Computed values

formula, symmetry, case, theory, remark, result
Ca3MgTe4 (calcium magnesium telluride), No. 65, -, r²SCAN, -, bulk modulus B 42 GPa
K2PdS2, Immm, "neutral Pd vacancy, Pd-rich", r2SCAN+rVV10, -, energy of formation 2.65 eV
TaNi7, P-6m2, (20-21) surface, r²SCAN, -, γ_surf 2.45 J/m^2
Pd3S8, R-3, -, r2SCAN+rVV10, -, volume 18.0 Å^3/atom
inverse trirutile WCr2O6, No. 136, -, "HSE06 (on a learned potential's structures, which DFT didn't relax again where its forces were small, with any size correction from that potential's own relaxations, and in HSE06's lattice)", here with no correction for the supercell's size, V_O hopping barrier E_mig for the easiest percolating pathway at the HSE06 level 1.94 eV
TaWTe4 (tantalum tungsten telluride), No. 31, -, r2SCAN+D4, -, total magnetic moment per atom 0.00 μB/atom
Na12Cd7In intermetallic, No. 148, -, r2SCAN+rVV10, -, bulk modulus B 18 GPa
Y4Rh7Sb6 (yttrium rhodium antimonide), No. 229, -, r²SCAN, -, total magnetic moment per atom 0.00 μB/atom
YSb3Se6, No. 11, -, HSE, -, theoretical direct gap Eg^dir 1.23 eV; theoretical Eg (with SOC) 1.11 eV
SrBi6V4O20 (strontium bismuth vanadium oxide), No. 2, -, r2SCAN+U, -, volume 14.9 Å^3/atom
Sb2TeCl, No. 166, -, "the study of doping limits (r2SCAN+rVV10, against HSE06's band edges)", -, p-type doping limit above the VBM 0.17 eV
HgAg2SiO4, No. 42, -, HSE, -, total magnetic moment per atom 0.00 μB/atom
CdGeN2(100), No. 33, -, r2SCAN+rVV10, -, electron affinity at the semilocal level 4.53 eV; IE (semilocal DFT) 5.99 eV
SrCaP2 (strontium calcium phosphide), No. 189, -, r²SCAN, -, ρ 3.00 g/cm3; energy above the convex hull of competing phases -4 meV atom⁻¹; cohesive energy of the solid 3.94 eV atom⁻¹
LiIn7Nb8F48 (lithium indium niobium fluoride), No. 148, -, r²SCAN, -, ΔEf -3.06 eV atom⁻¹
B1 SrO, -, -, "r2SCAN's bands and phonons, by Fröhlich's formula", -, Fröhlich coupling constant α of the more strongly coupled carrier (r2SCAN phonons) 4.3